Computed values

melt-quenched amorphous InGaZnO$_{4}$ (quench rate 270 K/ps), O atom (of a hydroxyl; neighbours Ga at 1.85 Å (which has 4 O), In at 2.21 Å (5 O); H at 0.967 Å; 0.97 Å from the defect) at interstitial H (charge +1; as a hydroxyl; nearest metals Ga at 2.5 Å, In at 2.7 Å, Zn at 3.0 Å, In at 3.2 Å and Ga at 3.6 Å)
functional: r2SCAN ΔSCF
remark: a learned potential made the glass; without the cell's charged background, about 0.2 eV higher per unit of positive charge
oxygen 1s core-level binding energy minus its mean value in the film without defects: 2.11 eV